Computed values

Calculations on Bi2TeSe5 (P-1) with r2SCAN yield a formation enthalpy of -0.26 eV per atom. Calculations on Mg5I2O12 (R-3) with diffusion Monte Carlo on cohesion (with LDA's fixed nodes, against r2SCAN) yield a diffusion Monte Carlo correction to the cohesive energy of -0.16 eV per atom. Calculations on Mn2CoS3 (Cc) with r2SCAN+rVV10 yield a magnetic moment per atom of 0.00 μB/atom. With r2SCAN+rVV10, we obtain for Bi2TaTi (C2/m) a magnetic moment per atom of 0.00 μB/atom.